First-principles data

HSE06 on r2SCAN geometries run on amorphous InGaZnO_x (In/Ga/Zn molar ratio 3/1/2), O atom (bonded to 3 In and 1 Zn; 2.02 Å from the defect) at interstitial H (charge -1; as a hydroxyl; nearest metals Ga at 2.3 Å, In at 2.6 Å, In at 2.8 Å, In at 2.8 Å and Ga at 3.0 Å) (remark: such values missed their lab check; a learned potential made the glass; it may ionize in a larger cell; metals trap two of the electrons, and in HSE06 such forms are almost never as stable as charge +1) finished: ¹⁷O NMR quadrupolar coupling parameter C_Q = 3.76 MHz
RPBE on r2SCAN geometries run on IrAl (#221), copper diffusing by the vacancy mechanism, on the Ir sublattice, in a pair with one Ir vacancy (remark: not checked against measurements; may not be converged with the cell's size) finished: E_b(solute–vacancy), with E_b > 0 for attraction = -0.11 eV
harmonic transition-state theory on RPBE//rev-vdW-DF2 run on Ir(hfac)* → Ir(CF3C(O)CC(CF3)O)* + H* over Ir(100), hfac being hexafluoroacetylacetonate, hfac: hexafluoroacetylacetonate finished: log10 of the forward rate coefficient in s⁻¹ at 200 °C = 7.1, log10 of the forward rate coefficient in s⁻¹ at 300 °C = 8.3, log10 of the forward rate coefficient in s⁻¹ at 400 °C = 9.2, lg(k_rev/s⁻¹) at 300 °C, site-normalised, unit coverages = 2.7
binary-encounter-Bethe (BEB) theory on G0W0 levels//ωB97X-D3(BJ) run on gaseous SiH(OH)3, name: trihydroxysilane (remark: not checked against measurements) finished: total cross section for ionization by electron impact at 200 eV = 7.44 Å², total cross section for ionization by electron impact at 500 eV = 4.58 Å², total cross section for ionization by electron impact at 1000 eV = 2.82 Å²
RPBE//r2SCAN+rVV10 run on fluorinated β-Ga2O3(010) with 11.6 F/nm², reaction Ga(NH2)* + F* + NH3(g) → Ga(NH2)2* + HF(g) at a top Ga atom (originally bonded to 3 F and 2 O), surface area of 1.37 nm² per cell (remark: not checked against measurements; the surface is metastable, as it has a lower form) finished: reaction energy of the ligand uptake step = 0.02 eV
LAK on r2SCAN+rVV10 geometries run on HfS2 (P-3m1) with 4.17% of the Hf sites occupied by V (6.2×10²⁰ cm⁻³), layered bulk, periodic dopants (q = 0), undoped r2SCAN+rVV10 cell, w/o SOC (remark: not checked against measurements) finished: energy shift upon doping of the lowest majority-spin level of the split conduction band minimum = 0.051 eV, fraction of the majority-spin conduction-band-edge spectral weight in the lowest of its split levels = 73 %, doping-induced conduction band edge shift ΔE_c for the second split level from the bottom (majority spin) = 0.219 eV, percentage spectral weight of the second-lowest split CBM level, majority-spin channel = 9 %
harmonic transition-state theory on rev-vdW-DF2 run on reaction Ru(EtCp)2* + O* → Ru(EtCp)* + cyclo[C(CH2CH3)(O)CHCHCHCH]* on Ru(0001) precovered with 7.5 O per nm², in-plane cell area 1.59 nm² (remark: this method missed its lab check on clean surfaces' barriers; the path may rise further; only an estimate, as no saddle converged; may be too fast, as any rise to the separated fragments isn't counted) finished: 200 °C forward rate constant per site at unit coverages, log10(k/s⁻¹) = -2.1, 300 °C forward rate constant per site at unit coverages, log10(k/s⁻¹) = 0.5, 400 °C forward rate constant per site at unit coverages, log10(k/s⁻¹) = 2.3
G0W0@ωB97X-D3(BJ)//ωB97X-D3(BJ) run on gaseous GeF4(NCMe), name: (acetonitrile)tetrafluorogermanium finished: binding energy of occupied level 1 counted down from the HOMO, degenerate levels counted once = 14.0 eV, binding energy of occupied level 2 counted down from the HOMO, degenerate levels counted once = 14.3 eV, binding energy of occupied level 3 counted down from the HOMO, degenerate levels counted once = 14.4 eV, binding energy of occupied level 4 counted down from the HOMO, degenerate levels counted once = 15.0 eV, binding energy of occupied level 5 counted down from the HOMO, degenerate levels counted once = 15.3 eV, binding energy of occupied level 6 counted down from the HOMO, degenerate levels counted once = 15.6 eV
DFT-HSE06 run on tetragonal (P42/nmc) HfO2 with Tb on 6.25% of the cation sites and compensating vacancies on 1.56% of the O sites, stress-free, one quasi-random Hf30Tb2O63 cell (remark: not checked against measurements; the tetragonal cell is distorted, and is tetragonal only on average; 4f levels left out) finished: calculated band gap (counting any defect levels) = 6.08 eV
rev-vdW-DF2 run on reaction Ta((CH3)3CN)(N(CH3)2)2(NH)* → Ta((CH3)3CN)(N(CH3)2)(NH)* + N(CH3)2* on N-terminated ε-TaN(10-11) finished: d(Ta–N) at the transition state for the bond being cleaved = 3.08 angstrom, modulus of the imaginary harmonic frequency of the transition structure on a rigid slab = 73 1/cm, Bader charge on the adsorbate in the transition state (net) = -0.93 e, ZPE(TS) − ZPE(reactant state) = -0.05 eV
r2SCAN+rVV10 run on AlMe2(OiPr) adsorbed on bare In0.5Ga0.5As(110), intact molecule, surface coverage 0.51 nm^-2 (remark: the alloy is an ordered stand-in) finished: adsorbate net charge from Bader analysis = 0.01 e, vacuum level shift upon adsorption = -0.29 eV
DFT-r2SCAN run on polar orthorhombic (Pca21) ZrO2 with Er on 6.25% of the cation sites and compensating vacancies on 1.56% of the O sites, clamped to the polar phase's (001) plane at 0% biaxial strain, in its own lowest orientation, one quasi-random Zr30Er2O63 cell (remark: not checked against measurements) finished: energy relative to the polar o-phase (Pca2_1) film = 0.0 meV per formula unit
DD-PBE0 on HSE06 geometries run on ferroelectric orthorhombic HfO2, fluorine–strontium complex (F_O–Sr_Hf), charge 0, spin 1/2, on the O site with 3 Hf at a mean 2.10 Å, about C1 symmetry, nucleus: Sr with 7 O at 2.31 to 3.04 Å and 1 F at 2.44 Å, part of the defect, 2.33 Å from the atom with the most spin (remark: this charge is never the stable one; the electron may be partly the host's own; the isotropic part lacks core polarization) finished: ⁸⁷Sr Fermi contact constant a = -18.7 MHz, axial hyperfine constant b(⁸⁷Sr) (with A∥ = a + 2b) = -7.06 MHz
r2SCAN+rVV10 run on Mn monomer on Al(110) (remark: this method missed its lab check on metal adatoms; one such structure, met by chance) finished: free-atom-referenced adsorption energy once the atom has entered or restructured the surface = -3.622 eV
B3LYP-D4/C-PCM run on Si(CH2Cl)(CH3)2-OSiH3 cluster (model of a silylated oxide or low-k film) undergoing Si-O bond scission by H3O⁺ acid hydrolysis in water, 1 M etchant, +3 explicit H2O, direct reaction, no adduct formed (remark: this method missed its lab check; probably too high, as the hydronium must stay beside the bond) finished: Gibbs free energy at 25 °C of the upper point relative to the lower point (points taken from the ωB97M-V barrier) = 104.9 kJ/mol
DLPNO-CCSD(T)/CBS//B3LYP-D4 plus ωB97M-V/SMD solvation run on formation of CH3COOH and SiHF(OH)(SiH3) from CH3C(O)OOH and SiH2F(SiH3) in aqueous solution, pure water as a continuum only, non-dissociated solutes at 1 mol/L (remark: checked against only a few measurements) finished: free-energy change ΔG from reactants to products at 25 °C = -450.4 kJ/mol
r2SCAN-D4/SMD//B3LYP-D4 run on the aqueous cleavage of the Si-Si bond of Si(OH)3-Si(SiH3)(GeH3)2 (a cluster model of SiGe) by HF, 3 further explicit waters, etchant at 1 mol/L, associative path (remark: this method missed its lab check; the change with temperature is unreliable) finished: log10 of the Eyring rate constant per bond (s⁻¹) at 80 °C and 1 M etchant = 3.9
DFT-PBEsol run on beryllium-doped tetragonal HfO2 (space group P42/nmc) with Be on 3.12% of its cation sites and compensating vacancies on 1.56% of its O sites, 0% biaxial strain relative to the polar phase's (111) plane, lowest-energy orientation for this phase, one Hf31BeO63 SQS cell (remark: the same calculation in r2SCAN+rVV10 missed its lab check; the tetragonal cell is distorted, and is tetragonal only on average) finished: energy relative to the polar o-phase (Pca2_1) film = 26.7 meV per formula unit
transition-state theory on r2SCAN+rVV10 run on otherwise saturated H/Si(001)-(2×1) surface, reaction GeCl3* + H* → GeCl2* + HCl(g) (elimination from an adsorbed fragment; the group's Cl leaves with the other site's H) at neighbouring atoms of two dimers in one row (Ge-GeCl3 and Ge-H), in-plane supercell area of 2.36 nm² (remark: not checked against measurements; the products lie above the transition state) finished: barrier-crossing rate constant at 400 °C expressed as log10(k/s⁻¹) = -1.6, barrier-crossing rate constant at 600 °C expressed as log10(k/s⁻¹) = 2.0, barrier-crossing rate constant at 800 °C expressed as log10(k/s⁻¹) = 4.3, barrier-crossing rate constant at 1000 °C expressed as log10(k/s⁻¹) = 5.9
r2SCAN ΔSCF on HSE06 geometries run on pseudomorphic Si on Si0.75Ge0.25(001), Si atom (bonded to 3 Si at 2.36 Å and 1 Ge at 2.40 Å; 4.1 Å from the defect's centre; 7.6 Å into the Si0.75Ge0.25 from the interface) at interstitial H (charge +1; 8.2 Å into the Si0.75Ge0.25 from the interface) in a stack (remark: atoms' shifts narrowly missed their lab check; one small model of the interface; the frozen core made Si's shifts 12% too large in test molecules) finished: Si 2p CLS vs. the mean BE in the defect-free Si0.75Ge0.25 interior = 0.28 eV
HSE06 on r2SCAN geometries run on amorphous In-Ga-Zn oxide (In:Ga:Zn = 2:1:3), O atom (bonded to 1 In, 1 Ga and 1 Zn at 1.81 to 2.09 Å), defect-free, quenched sample 6 (remark: such values missed their lab check; a learned potential made the glass) finished: ¹⁷O NMR quadrupolar coupling parameter C_Q = 4.34 MHz
G0W0@ωB97X-D3(BJ)//ωB97X-D3(BJ) run on gaseous SiH2Cl2, name: dichlorosilane (DCS) finished: binding energy of occupied level 1 counted down from the HOMO, degenerate levels counted once = 11.9 eV, binding energy of occupied level 2 counted down from the HOMO, degenerate levels counted once = 12.2 eV, binding energy of occupied level 3 counted down from the HOMO, degenerate levels counted once = 12.6 eV, binding energy of occupied level 4 counted down from the HOMO, degenerate levels counted once = 14.5 eV, binding energy of occupied level 5 counted down from the HOMO, degenerate levels counted once = 14.5 eV, binding energy of occupied level 6 counted down from the HOMO, degenerate levels counted once = 14.6 eV
r2SCAN on r2SCAN+rVV10 geometries run on OH-terminated α-cristobalite SiO2(101) bearing 4.9 single Si–OH groups per square nanometer, C atom (in C3H9O4Si; bonded to 2 H, O and C) of the adsorbed product of the step O-SiHMe(OEt)* + O3 → O-SiMe(OEt)(OOOH)* (earlier: SiHMe(OEt)2 binds at O-H and loses OEt as EtOH), surface coverage 0.61 nm⁻² (remark: the product may have lower forms) finished: ground-state Bader charge of C = 0.51 e, Bader charge on core-ionised C, counting the hole's positive charge = -0.57 e, adsorbate Bader electron gain in the core-hole state (overstates charge transfer) = 0.08
ωB97M-V/SMD//B3LYP-D4 run on the aqueous oxidation of the Ge-Ge bond of Ge(OGeH3)(GeH3)2-GeH3 (a cluster model of germanium under its native oxide) by peracetic acid, 3 further explicit waters, etchant at 1 mol/L, multistep oxidation (remark: this method missed its lab check; probably too high, as this functional overestimates saddles with a long O-O bond) finished: relative Gibbs energy of TS2 at 25 °C (forming Ge-O, breaking Ge-Ge and O-O, transferring H, separated reactants = 0) = 103.5 kJ/mol